Computed values

gas-phase dissociation Ru(EtCp)Me → RuMe + EtCp / r2SCAN-D4//ωB97X-D3(BJ) (remark: not checked against measurements) / bond dissociation energy at 0 K: 3.80 eV
MoHF2 → MoF2 + H (gas phase) / CCSD(T)//ωB97X-D3(BJ) (remark: not checked against measurements) / bond dissociation energy at 0 K: 2.68 eV
the gas-phase dissociation CF2Cl2 → CF2Cl + Cl / PBE0-D3(BJ)//ωB97X-D3(BJ) (remark: not checked against measurements) / bond dissociation energy at 0 K: 3.36 eV
the gas-phase dissociation WClBr4 → WBr4 + Cl / B2GP-PLYP-D3(BJ)//ωB97X-D3(BJ) (remark: not checked against measurements) / bond dissociation energy at 0 K: 2.82 eV
unimolecular gas-phase decomposition of GaCl(NH2) to GaCl + NH2 / ωB97M-V//ωB97X-D3(BJ) (remark: not checked against measurements) / bond dissociation energy at 0 K: 1.29 eV
the gas-phase dissociation CrOBr3 → CrBr3 + O / PBE0-D3(BJ)//ωB97X-D3(BJ) (remark: not checked against measurements) / bond dissociation energy at 0 K: 3.73 eV
gas-phase dissociation InCl3(NCMe) → InCl3 + MeCN, NCMe: acetonitrile / B2GP-PLYP-D3(BJ)//ωB97X-D3(BJ) (remark: not checked against measurements) / bond dissociation energy at 0 K: 0.99 eV
unimolecular gas-phase decomposition of RuCl2(CO)4 to RuCl2(CO)3 + CO / r2SCAN-D4//ωB97X-D3(BJ) (remark: not checked against measurements) / bond dissociation energy at 0 K: 1.17 eV
gas-phase dissociation Hf(EtCp) → Hf + EtCp / PBE0-D3(BJ)//ωB97X-D3(BJ) (remark: not checked against measurements; an atom's spin-orbit lowering may be too small) / bond dissociation energy at 0 K: 4.22 eV
GeH2(NH2) → GeH(NH2) + H (gas phase) / CCSD(T)//ωB97X-D3(BJ) (remark: not checked against measurements) / bond dissociation energy at 0 K: 1.68 eV
the gas-phase dissociation nPr → C2H4 + CH3, parent molecule: propyl radical / B2GP-PLYP-D3(BJ)//ωB97X-D3(BJ) (remark: not checked against measurements) / bond dissociation energy at 0 K: 0.97 eV
SiHClBr → SiClBr + H (gas phase) / B2GP-PLYP-D3(BJ)//ωB97X-D3(BJ) (remark: not checked against measurements) / bond dissociation energy at 0 K: 2.00 eV
unimolecular gas-phase decomposition of BCl(NH2)2 to BCl(NH2) + NH2 / PBE0-D3(BJ)//ωB97X-D3(BJ) (remark: not checked against measurements) / bond dissociation energy at 0 K: 5.36 eV
gas-phase dissociation Ru(PhEt)(chd) → Ru(PhEt) + chd, PhEt: ethylbenzene, chd: 1,3-cyclohexadiene / ωB97M-V//ωB97X-D3(BJ) (remark: not checked against measurements) / bond dissociation energy at 0 K: 3.48 eV
gas-phase dissociation Rh(Me-amd)(C2H4)2 → Rh(C2H4)2 + Me-amd, Me-amd: N,N'-dimethylacetamidinato / ωB97M-V//ωB97X-D3(BJ) (remark: not checked against measurements) / bond dissociation energy at 0 K: 3.15 eV
the gas-phase dissociation BaH2 → BaH + H / CCSD(T)//ωB97X-D3(BJ) (remark: not checked against measurements) / bond dissociation energy at 0 K: 2.40 eV
CHF2I → CF2I + H (gas phase) / r2SCAN-D4//ωB97X-D3(BJ) (remark: not checked against measurements) / bond dissociation energy at 0 K: 3.93 eV
HfOI2 → HfI2 + O (gas phase) / PBE0-D3(BJ)//ωB97X-D3(BJ) (remark: not checked against measurements) / bond dissociation energy at 0 K: 7.37 eV
unimolecular gas-phase decomposition of Ir(C2H4)(CO) to Ir(C2H4) + CO / r2SCAN-D4//ωB97X-D3(BJ) (remark: not checked against measurements) / bond dissociation energy at 0 K: 2.71 eV
unimolecular gas-phase decomposition of CH2CN to CN + CH2, parent molecule: cyanomethyl radical / PBE0-D3(BJ)//ωB97X-D3(BJ) (remark: not checked against measurements) / bond dissociation energy at 0 K: 6.13 eV
the gas-phase dissociation GeMe2(NH2) → GeMe(NH2) + CH3 / CCSD(T)//ωB97X-D3(BJ) (remark: not checked against measurements) / bond dissociation energy at 0 K: 1.46 eV
gas-phase dissociation AlCl(OiPr) → Al(OiPr) + Cl / ωB97M-V//ωB97X-D3(BJ) (remark: not checked against measurements) / bond dissociation energy at 0 K: 2.82 eV
AlHCl2 → AlHCl + Cl (gas phase) / r2SCAN-D4//ωB97X-D3(BJ) (remark: not checked against measurements) / bond dissociation energy at 0 K: 4.97 eV
gas-phase MoS homolysis to Mo and S / ωB97M-V//ωB97X-D3(BJ) (remark: not checked against measurements) / bond dissociation energy at 0 K: 3.65 eV